DFT-HSE06 predicts that the (010) surface of SrSnS2 (space group P21/m) (10.4 Å film) has a theoretical band gap of 1.04 eV.

N12 predicts that a (10-11)-oriented surface of μ-Nb7Fe6 (12.6 Å thin film) has a theoretical band gap of 0.00 eV.

DFT-HSE06 predicts that Ca2AuGa (space group Fm-3m) has a theoretical band gap of 0.00 eV.

DFT-HSE06 gives Ti4RuFe3 (space group P4/mmm) a theoretical band gap of 0.00 eV.

DFT-HSE06 gives BaSr5N3H3 (space group P31m) a theoretical band gap of 2.73 eV.

DFT-HSE06 predicts that Fe6In2B (space group P-62m) has a theoretical band gap of 0.00 eV.

DFT-r2SCAN predicts that Sc2InN3 (space group Cmcm) has a theoretical band gap of 1.12 eV.

HSE06+D3(BJ) gives a 2D sheet of Ti2PSe2 (space group R-3m) (2L) a theoretical band gap of 0.00 eV.

SOGGA predicts that Ca2CuS3 (space group C2/m) has a theoretical band gap of 0.00 eV.

DFT-PBEsol predicts that CoCu2In3 (space group C2/m) has a theoretical band gap of 0.00 eV.

PBEsol+DMFT predicts that a (100)-oriented surface of Pt3Ni (space group I4/mmm) (7.7 Å thin film) has a theoretical band gap of 0.00 eV.

WC gives Ti5Mo (space group P-1) a theoretical band gap of 0.00 eV.

SG4 gives a (110)-oriented surface of AgBiSF2 (space group Cmcm) (11.0 Å thin film) (remark: doubtful: the cells may differ in a second way, such as a distortion that only some of them made, so their differences needn't come from the stated change) a theoretical band gap of 2.75 eV.

r2SCAN+D3(BJ)-ATM gives a (010)-oriented surface of Cu3SbTe4 (space group Pmn2_1) (14.6 Å thin film) a theoretical band gap of 0.00 eV.

PBEsol+DMFT gives FeGaGe (space group Fddd) a theoretical band gap of 0.00 eV.

HSE12 gives a (010)-oriented surface of BaZnO2 (space group Pna2_1) (7.3 Å thin film) a theoretical band gap of 3.92 eV.

OFR2 predicts that BeZn3HgTe5 (space group P1) has a theoretical band gap of 1.29 eV.

DFT-HSE06 gives Sr2PdGa3 (space group P-6m2) a theoretical band gap of 0.00 eV.

OFR2 predicts that AgSi2Bi2As (space group Cc) has a theoretical band gap of 0.00 eV.

DFT-r2SCAN gives the (10-10) surface of MgIn6Sn2 (space group P-3m1) (9.0 Å film) a theoretical band gap of 0.00 eV.

DFT (LDA) predicts that a 2D sheet of InAlS2Se (space group Cmc2_1) (2L) has a theoretical band gap of 1.74 eV.

DFT-PBEsol predicts that a (100)-oriented surface of La2YSb2 (space group P4/mbm) (12.5 Å thin film) has a theoretical band gap of 0.00 eV.

DFT-HSE06 gives La6Sn3N2 (space group I4/mmm) a theoretical band gap of 0.00 eV.

HISS gives the (001) surface of CsTeSe3 (space group P21/c) (13.1 Å film) a theoretical band gap of 1.58 eV.

DFT-PBEsol predicts that Y2Sc2In2O (space group I4/mmm) (remark: doubtful: it relaxed to a cell whose proportions differ from the given one's by over 8%) has a theoretical band gap of 0.00 eV.

DFT-HSE06 predicts that a (100)-oriented surface of LuAgTe2 (space group P-42_1m) (13.7 Å thin film) has a theoretical band gap of 1.56 eV.

DFT-PBEsol predicts that Ta7V6 (space group R-3m) has a theoretical band gap of 0.00 eV.

DFT-HSE06 predicts that a (110)-oriented surface of Rb2AcOsO6 (space group Fm-3m) (6.1 Å thin film) has a theoretical band gap of 0.00 eV.

BEEF-vdW gives a (101)-oriented surface of NiAuSn4 (space group P4/mmm) (7.4 Å thin film) a theoretical band gap of 0.00 eV.

HLE16 predicts that a (010)-oriented surface of Ag2MnCr2S6 (space group C2/m) (10.2 Å thin film) (remark: doubtful: the gap is so narrow that the bands may be crossed or inverted) has a theoretical band gap of 0.11 eV.

DFT-HSE06 predicts that a (100)-oriented surface of SrNi2Ga2 (space group I4/mmm) (12.4 Å thin film) has a theoretical band gap of 0.00 eV.

HSE12 gives a (100)-oriented surface of MgIrGe (space group P4/nmm) (10.2 Å thin film) a theoretical band gap of 0.00 eV.